Within r²SCAN+SOC, a neutral Bi-on-Te antisite (site 1 of 2) in Y6Ge2BiTe3 (space group C2/m) (36-atom cell) is found to have a N(E) within ~0.4 eV of EF of 0.196 states/eV per atom. The (0001) surface plane of ScZr3In3 intermetallic (space group P63/m) (7.3 Å thick) was studied in DFT-HSE06 (remark: doubtful: it includes the strain energy of another functional's geometry), where its surface energy σ equals 1.29 J m⁻². Within DFT-PBEsol, the (11-20) surface plane of Ir3Co4 intermetallic (space group R-3m) (3.9 Å thick) is found to have a surface energy σ of 2.98 J m⁻². Within DFT-r2SCAN, the (10-10) surface of Ba2MgF6 (space group P-3m1) (5.0 Å film) is found to have a surface energy σ of 0.76 J m⁻².